Task: estimate the B3LYP-D4/C-PCM with 12 explicit outer waters result for aqueous [FeF5(H2O)]²⁻ (octahedral, sextet).
Answer: mean bond length from Fe to F 1.955 Å, mean bond length from Fe to water 2.120 Å, number of hydrogen bonds donated to the outer waters 2 and number of hydrogen bonds accepted from the outer waters 9

Task: estimate the B3LYP-D4/C-PCM with 12 explicit outer waters result for the uncharged aqueous species [FeF₂(H₂O)₄] (octahedral, quintet).
Answer: mean bond length from Fe to F 2.037 Å, mean bond length from Fe to water 2.208 Å, number of hydrogen bonds donated to the outer waters 8 and number of hydrogen bonds accepted from the outer waters 6